gas-phase dissociative ionization e⁻ + RuH(iPr-amd)(CO)2 → Ru(iPr-amd)(CO)2 + H⁺ + 2 e⁻, iPr-amd: N,N'-diisopropylacetamidinato by PBE0-D3(BJ)//ωB97X-D3(BJ) (remark: not checked against measurements) => thermodynamic threshold energy at 0 K 16.34 eV